| Crystal | Symmetry | System | Method | Calculated direct band gap [eV] |
|---|---|---|---|---|
| NaLa2TaO6 | No. 14 | [010]–[100] shear strain: +0.75% | LDA | 4.090 |
| ScY2AlN4 | No. 82 | - | HSE06 | 3.341 |
| PbLa2SnO6 | R3 | - | PBEsol | 2.749 |
| K2SnHfSe4 | No. 10 | - | r²SCAN | 0.360 |